DFT results

We ran r2SCAN+rVV10 on a surface N atom (bonded to 2 H and Si, and to Hf of the adsorbate; donating an H bond to N; 0.1 Å above the adsorbate-free surface's top heavy atom; one of 2 alike) beside the adsorbed product of the step N-H* + N-HfCl3* → (N)2HfCl2* + HCl (earlier: HfCl4 binds at N-H and loses Cl as HCl) on β-Si3N4(0001) with 6.0 NH2 and 6.0 NH per nm² (coverage 0.67 per nm²) (remark: the product may have lower forms) and found that its shortest N-H bond distance is 1.01 Å, its maximum bond distance r_max(N–H) is 1.02 Å, its N-Si bond distance is 1.75 Å, its N–Hf(ads) bond length is 2.45 Å and its H-to-acceptor separation in the H bond donated to nitrogen is 2.24 Å. When an N atom (bonded to 2 H and C, and to Al of the surface; donating an H bond to N) of intact adsorbed aniline on pristine AlN(10-10) (surface coverage 1.08 nm⁻²) is calculated with r2SCAN+rVV10, the shortest N-H bond distance is 1.02 Å, the maximum bond distance r_max(N–H) is 1.05 Å, the N-C bond distance is 1.43 Å, the distance from adsorbate N to the bonded surface Al atom is 2.03 Å, the H-to-acceptor separation in the H bond donated to nitrogen is 1.97 Å and the height h above the top non-H atom of the adsorbate-free slab is 1.8 Å. We ran r2SCAN+rVV10 on an N atom (bonded to 2 H, and to 2 Ru of the surface) of intact adsorbed NH2 on pristine RuAl(110) (surface coverage 1.00 nm⁻²) and found that its shortest N-H bond distance is 1.01 Å, its maximum bond distance r_max(N–H) is 1.02 Å, its distance from adsorbate N to the bonded surface Ru atom is 2.09 Å and its height h above the top non-H atom of the adsorbate-free slab is 1.7 Å. We ran r2SCAN+rVV10 on a surface N atom (bonded to 3 H and Hf; donating 2 H bonds to O; 0.9 Å above the adsorbate-free surface's top heavy atom) beside reacted acetic acid (split into C2H3O2 (on Hf) and H (on N)) on aminated m-HfO2(001) with 3.8 bridging NH2/nm² and 3.8 bridging OH/nm² (surface coverage 0.95 nm⁻²) (remark: the surface is metastable, as it has a lower form; other products may be lower) and found that its shortest N-H bond distance is 1.01 Å, its maximum bond distance r_max(N–H) is 1.03 Å, its N-Hf bond distance is 2.37 Å and its closest H···O contact among donated hydrogen bonds is 1.83 Å. When an N atom (bonded to 2 H, and to 2 Ru of the surface) of intact adsorbed NH2 on Ru(0001) with 1 ML of H in fcc sites (surface coverage 0.99 nm⁻²) is calculated with r2SCAN+rVV10 (remark: at best metastable, as a reacted form is lower; a bond of the surface opens), the shortest N-H bond distance is 1.01 Å, the maximum bond distance r_max(N–H) is 1.02 Å, the distance from adsorbate N to the bonded surface Ru atom is 2.09 Å and the height h above the top non-H atom of the adsorbate-free slab is 1.7 Å. We ran r2SCAN+rVV10 on an N atom (in C3H10N, which has no bond to the surface; bonded to 2 H and 2 C; donating 2 H bonds to O) of reacted HNEtMe (turned into C3H10N (with H from the slab, with no bond to the surface)) on a-SiO2 (4.1 OH/nm²) (surface coverage 0.69 nm⁻²) (remark: one small patch, and a learned potential made the glass; the surface is metastable, as it has a lower form; other products may be lower) and found that its shortest N-H bond distance is 1.02 Å, its maximum bond distance r_max(N–H) is 1.14 Å, its shortest N-C bond distance is 1.47 Å, its maximum bond distance r_max(N–C) is 1.49 Å, its closest H···O contact among donated hydrogen bonds is 1.38 Å and its height h above the top non-H atom of the adsorbate-free slab is 0.2 Å. When an N atom (bonded to 3 H, and to Ga of the surface; donating an H bond to O) of intact adsorbed NH3 on a-InGaZnO4 (6.9 OH/nm²) (surface coverage 0.86 nm⁻²) is calculated with r2SCAN+rVV10 (remark: one small patch, and a learned potential made the glass; the surface is metastable, as it has a lower form), the shortest N-H bond distance is 1.01 Å, the maximum bond distance r_max(N–H) is 1.03 Å, the distance from adsorbate N to the bonded surface Ga atom is 2.12 Å, the H-to-acceptor separation in the H bond donated to oxygen is 1.87 Å and the height h above the top non-H atom of the adsorbate-free slab is -0.3 Å.